F-43m SiGe containing 3.7×10²⁰ cm⁻³ of P_Si defects (1.56% of Si sites), ordered alloy, periodic array of neutral dopants, at the undoped r2SCAN lattice, no spin-orbit coupling / HSE06 on r2SCAN geometries (remark: not checked against measurements) / L-valley energy relative to the conduction band minimum in the undoped host 0.427 eV / L-valley energy shift with respect to the CB edge due to doping -0.030 eV
GaAs (F-43m) with Be on 3.12% of the Ga sites (6.9×10²⁰ cm⁻³), periodic array of neutral dopants, at the undoped r2SCAN lattice, no spin-orbit coupling / LAK on r2SCAN geometries (remark: not checked against measurements) / L-valley energy relative to the conduction band minimum in the undoped host 0.269 eV / L-valley energy shift with respect to the CB edge due to doping -0.011 eV